r2SCAN+rVV10 predicts that Bi3NiTe in P2_1/m has a R at λ = 450 nm of 57 %, a R at λ = 550 nm of 57 %, a R at λ = 633 nm of 54 % and a R at λ = 650 nm of 54 %.